{"compound": "Ta₂Si₃", "space_group": "C2/m, monoclinic", "method": "mTASK", "DOS within ~0.4 eV of E_F [states/eV per atom]": 0.241}
{"compound": "TaFe₂Ni₂Zn", "space_group": "Imm2, orthorhombic", "system": "(1,1) superlattice", "method": "MACE-MPA-0 (machine-learned potential)", "Debye temperature derived from elastic moduli [K]": 395.3}